α-quartz SiO2 (P3221), Zr on Si's site next to interstitial Li, in its lowest form at each charge by HSE06 hybrid DFT (remark: the supercell may bias an open shell's anisotropy; it may have changed its form; not checked against measurements) -> strain-induced shift in formation energy under -2% in-plane biaxial strain on (001), charge state q = 0 330 meV, strain-induced shift in formation energy under +2% in-plane biaxial strain on (001), charge state q = 0 -550 meV
rhombohedral perovskite lanthanum aluminate, nitrogen-vacancy pair (N_O–V_Al), global-minimum configuration found for each charge state by HSE06 hybrid DFT (remark: rough, as the host's stress is far from linear; the supercell may bias an open shell's anisotropy; it may have changed its form; not checked against measurements) -> ΔE_form (-2% biaxial strain, (001) plane, q = +1, EF at VBM) 207 meV